Task: estimate the r2SCAN result for rocksalt silver monoiodide.
Answer: relative total energy of the zincblende (ZB) structure -37 meV atom⁻¹